First-principles data

- Bi2O7Sc2Sr (space group R32): DFT-HSE06 calculated band gap 4.66 eV
- InIrLiTa (space group F-43m): DD-RSH-CAM calculated band gap 1.26 eV
- C2NbSi2Zr3 (space group P3m1): DFT-HSE06 calculated band gap 0.00 eV
- CuMo (space group P4/mmm), at the lattice parameters of MoIr: DFT-r2SCAN calculated band gap 0.00 eV